| formula | space group | theory | result |
|---|---|---|---|
| Ca2RuPdZn | Imm2 | MACE-MPA-0 (machine-learned potential) | formation energy -0.32 eV/atom |
| Pb4Te3Se | Pm-3m | HSE | volume 33.4 Å³/atom |